crystal, symmetry, case, theory, remark, result
RuO2, P42/mnm, +2.4% biaxial strain in the (001) plane, MACE-MPA-0 (machine-learned potential), -, "energy relative to the unstrained cell 8.502 meV/atom; mean in-plane stress, positive in tension 5.137 GPa"
In7P6As, "Imm2, orthorhombic", "-1.5% uniaxial strain along [001], other dimensions held", DFT (PBE), -, "energy relative to the unstrained cell 1.858 meV/atom; uniaxial stress, positive in tension -1.322 GPa"
CaTiMoO6, P312, -1% uniaxial strain along [0001], r2SCAN meta-GGA, -, "energy relative to the unstrained cell 0.515 meV/atom; uniaxial stress, positive in tension -0.985 GPa"
Al2In2N3As, "Cm, monoclinic", "+2.4% uniaxial strain along [010], other dimensions held", PET-OMAD-S (machine-learned potential), -, "energy relative to the unstrained cell 4.529 meV/atom; uniaxial stress, positive in tension 3.889 GPa"
HfPt3Si4, Pm, "+2.4% uniaxial strain along [100], other dimensions held", PET-MAD-S 1.6 (machine-learned potential), -, "energy relative to the unstrained cell 6.563 meV/atom; uniaxial stress, positive in tension 5.246 GPa"
PbSn4Se5 (lead tin selenide), "I4/mmm, tetragonal", +1.2% biaxial strain in the (001) plane, DFT (PBEsol), -, "energy relative to the unstrained cell 3.428 meV/atom; mean in-plane stress, positive in tension 1.701 GPa"
Rb2PtI6, Fm-3m, +3% biaxial strain in the (001) plane, PET-MAD-S 1.6+D3(BJ) (machine-learned potential), -, "energy relative to the unstrained cell 3.198 meV/atom; mean in-plane stress, positive in tension 0.351 GPa"
WMo3Te8 (tungsten molybdenum telluride), "P-6m2, hexagonal", -2.4% biaxial strain in the (0001) plane, rev-vdW-DF2, -, "energy relative to the unstrained cell 14.80 meV/atom; mean in-plane stress, positive in tension -3.977 GPa"
C14 Laves phase TiFe2, P63/mmc, -1.5% biaxial strain in the (0001) plane, EAM (force field), -, "energy relative to the unstrained cell 6.344 meV/atom; mean in-plane stress, positive in tension -5.237 GPa"
ZnSiN2, R3m, +1.6% biaxial strain in the (0001) plane, PBE+D2, -, "energy relative to the unstrained cell 5.943 meV/atom; mean in-plane stress, positive in tension 6.086 GPa"
Al6N5P, P3m1, -1% biaxial strain in the (0001) plane, PET-MAD-S 1.6 (machine-learned potential), -, "energy relative to the unstrained cell 2.387 meV/atom; mean in-plane stress, positive in tension -3.311 GPa"
YSc3O6 (yttrium scandium oxide), "R3, rhombohedral", "+4.5% biaxial strain in the (11-20) plane, other dimensions held", PET-OMat-S (machine-learned potential), -, "energy relative to the unstrained cell 50.13 meV/atom; mean in-plane stress, positive in tension 12.77 GPa"
In, I4/mmm, +3% biaxial strain in the (001) plane, PET-OMAD-S (machine-learned potential), doubtful, "energy relative to the unstrained cell 0.926 meV/atom; mean in-plane stress, positive in tension 0.249 GPa"
HfTiO4 (hafnium titanium oxide), "I-4m2, tetragonal", +2.4% biaxial strain in the (001) plane, PET-MAD-S 1.6 (machine-learned potential), -, "energy relative to the unstrained cell 12.60 meV/atom; mean in-plane stress, positive in tension 6.612 GPa"
α-InCuSe2, -, "+1% biaxial strain in the (110) plane, other dimensions held", DFT (PBE), -, "energy relative to the unstrained cell 1.788 meV/atom; mean in-plane stress, positive in tension 1.188 GPa"
ε-Fe3N, -, +1% biaxial strain in the (11-20) plane, MACE-MPA-0 (machine-learned potential), -, "energy relative to the unstrained cell 1.793 meV/atom; mean in-plane stress, positive in tension 2.769 GPa"